First-principles data

Compound; System; Theory; Remark; Zr 3d5/2 chemical shift referenced to the substrate's own Zr 3d5/2 line [eV]; Zr 3d5/2 initial-state shift vs. the substrate line [eV]; Final-state contribution to the Zr 3d5/2 core-level shift relative to the substrate peak [eV]
hydroxyl-covered monoclinic ZrO₂(1̄11) with a bridging OH density of 4.5 × 10¹⁴ cm⁻²; "surface Zr atom (bonded to 6 O, and to O of the adsorbate; 1.2 Å below the adsorbate-free surface's top heavy atom) beside intact adsorbed Hf(MeCp)2Me(OMe), adsorbed at an areal density of 0.75/nm²"; r2SCAN ΔSCF on r2SCAN+rVV10 geometries; "its lab check passed, but had no case like this; less sure for a transition metal in a compound"; 0.34; 0.34; 0.00